Simulation summary

1. clean Mo(110), reaction Hf(NMe2)4 → C8H23HfN4* + H* (by C-H scission; Hf(NMe2)4 = tetrakis(dimethylamido)hafnium) at a full inhibitor layer of trimethoxy(propyl)silane (bound by Si(nPr)(OMe)3 → SiC5H13O2* + CH2O* + ½ H2; 2.0 per nm²), 1.54 nm² cell, gas at 10 Pa: transition-state theory on optB88-vdW//r²SCAN+rVV10 (remark: not checked against measurements; assumes that the H is carried off; the inhibitors move aside, over an unknown barrier; with estimated vibrations) log10 of the net rate per site in s⁻¹ at 150 °C, ignoring competing reactions -7.8, log10 of the net rate per site in s⁻¹ at 250 °C, ignoring competing reactions -7.5, log10 of the net rate per site in s⁻¹ at 350 °C, ignoring competing reactions -7.3
2. wurtzite-type CoO(0001) surface with a bridging OH coverage of 5.7 nm⁻² (model of the native oxide of Co), reaction O-H* + SiMe3(NMe2) → O-SiMe3* + HNMe2 (SiMe3(NMe2) = (dimethylamino)trimethylsilane), 1.40 nm² cell, gas at 10 Pa: transition-state theory on rev-vdW-DF2//r²SCAN+rVV10 (remark: this method missed its lab check on sticking probabilities; a lower path may exist; the saddle may be that of another motion; this method nearly closes the oxide's gap; with estimated vibrations) log10 of the net rate per site in s⁻¹ at 150 °C, ignoring competing reactions -4.5, log10 of the net rate per site in s⁻¹ at 250 °C, ignoring competing reactions -4.1, log10 of the net rate per site in s⁻¹ at 350 °C, ignoring competing reactions -3.8, log10 of the net rate per site in s⁻¹ at 450 °C, ignoring competing reactions -3.6
3. amorphous SiO2 with 4.1 OH/nm², reaction O-[C3H9Si]* + HfCpCl3 → O-Hf(C5H5)Cl2* + [C3H9Si]Cl (HfCpCl3 = trichloro(cyclopentadienyl)hafnium) at a full inhibitor layer of (dimethylamino)trimethylsilane (bound by SiMe3(NMe2) + H* → SiC3H9* + C2H7N; 2.8 per nm²), 1.45 nm² cell, gas at 10 Pa: transition-state theory on optB88-vdW//r²SCAN+rVV10 (remark: not checked against measurements; one patch of a glass that a learned potential made; the slab has a lower form; with estimated vibrations) log10 of the net rate per site in s⁻¹ at 150 °C, ignoring competing reactions -16.5, log10 of the net rate per site in s⁻¹ at 250 °C, ignoring competing reactions -13.8, log10 of the net rate per site in s⁻¹ at 350 °C, ignoring competing reactions -12.0
4. clean Cu(111), reaction Ru(tmm)(CO)3 → Ru(tmm)(CO)2* + CO* (Ru(tmm)(CO)3 = tricarbonyl(trimethylenemethane)ruthenium) at a full inhibitor layer of butylamine (bound by BuNH2 → C4H10N* + ½ H2; 6.1 per nm²), 1.48 nm² cell, gas at 10 Pa: transition-state theory on r²SCAN+rVV10 (remark: not checked against measurements; a surface atom is drawn up, over an unknown barrier; from a constrained structure, not a true saddle; the final products' energy is unknown; with estimated vibrations) log10 of the net rate per site in s⁻¹ at 150 °C, ignoring competing reactions -54.9, log10 of the net rate per site in s⁻¹ at 250 °C, ignoring competing reactions -44.5, log10 of the net rate per site in s⁻¹ at 350 °C, ignoring competing reactions -37.4
5. amorphous Al2O3 with 7.2 OH/nm², reaction MoCl5 → MoCl4* + Cl* at a full inhibitor layer of pyrrole (bound by pyrrole + OH* → C4H4N* + H2O; 2.7 per nm²), 1.11 nm² cell, gas at 10 Pa: transition-state theory on r²SCAN+rVV10 (remark: not checked against measurements; one patch of a glass that a learned potential made; the product can fall back, so it assumes a further step that takes 1 s; the slab has a lower form; with estimated vibrations) log10 of the net rate per site in s⁻¹ at 250 °C, ignoring competing reactions -8.5, log10 of the net rate per site in s⁻¹ at 400 °C, ignoring competing reactions -9.7, log10 of the net rate per site in s⁻¹ at 550 °C, ignoring competing reactions -10.4
6. bare TiN(100), reaction [C2H3O2]* + Mo(cht)(CO)3 → [C2H3O2]Mo(cht)(CO)2* + CO (Mo(cht)(CO)3 = tricarbonyl(cycloheptatriene)molybdenum) at a full inhibitor layer of acetic acid (bound by AcOH → C2H3O2* + ½ H2; 5.6 per nm²), less one molecule per cell,, 1.78 nm² cell, gas at 10 Pa: transition-state theory on r²SCAN+rVV10 (remark: not checked against measurements; a spectator ligand has slipped on or left its metal; an unconfirmed saddle; with estimated vibrations) log10 of the net rate per site in s⁻¹ at 150 °C, ignoring competing reactions -19.6, log10 of the net rate per site in s⁻¹ at 250 °C, ignoring competing reactions -16.5, log10 of the net rate per site in s⁻¹ at 350 °C, ignoring competing reactions -14.3
7. amorphous HfO2 with 6.7 OH/nm², reaction O-H* + SnCl4 → O-SnCl3* + HCl, 1.19 nm² cell, gas at 10 Pa: transition-state theory on optB88-vdW//r²SCAN+rVV10 (remark: r2SCAN+rVV10 missed its lab check on sticking probabilities; a lower path may exist; one patch of a glass that a learned potential made; the saddle may be that of another motion) log10 of the net rate per site in s⁻¹ at 150 °C, ignoring competing reactions -1.6, log10 of the net rate per site in s⁻¹ at 250 °C, ignoring competing reactions 1.3, log10 of the net rate per site in s⁻¹ at 350 °C, ignoring competing reactions 3.2, log10 of the net rate per site in s⁻¹ at 450 °C, ignoring competing reactions 3.6
8. β-Si3N4(0001) with 6.0 OH and 6.0 NH per nm², reaction Ru(chd)(CO)3 → Ru(chd)(CO)2* + CO (Ru(chd)(CO)3 = tricarbonyl(1,3-cyclohexadiene)ruthenium), 1.50 nm² cell, gas at 10 Pa: transition-state theory on ωB97M-V//r²SCAN+rVV10 (remark: r2SCAN+rVV10 missed its lab check on sticking probabilities; the slab has a lower form) log10 of the net rate per site in s⁻¹ at 150 °C, ignoring competing reactions -10.4, log10 of the net rate per site in s⁻¹ at 250 °C, ignoring competing reactions -8.6, log10 of the net rate per site in s⁻¹ at 350 °C, ignoring competing reactions -7.3, log10 of the net rate per site in s⁻¹ at 450 °C, ignoring competing reactions -6.4